{"formula": "bare (0001)-oriented ruthenium surface", "case": "C atom (in CH3; bonded to 3 H, and to 3 Ru of the surface) of the adsorbed product of the step NMe2* → NMe* + CH3* (earlier: NMe2 is adsorbed alone), coverage 0.99 per nm²", "xc": "RPBE ΔSCF on r2SCAN+rVV10 geometries", "remark": "its lab check passed, but had no case like this; the product may have lower forms", "BE(C 1s) relative to the Fermi edge with single-line experimental calibration [eV]": 284.24}
{"formula": "O-covered Mo(110) (0.50 ML, threefold sites, 2×1)", "case": "C atom (bonded to 2 H, C and Al; C-C 1.53 Å, C-Al 2.03 Å) of intact adsorbed AlEt3, coverage 0.89 per nm²", "xc": "PBEsol ΔSCF on r2SCAN+rVV10 geometries", "remark": "its lab check passed, but had no case like this; at best metastable, as a reacted form is lower", "BE(C 1s) relative to the Fermi edge with single-line experimental calibration [eV]": 283.14}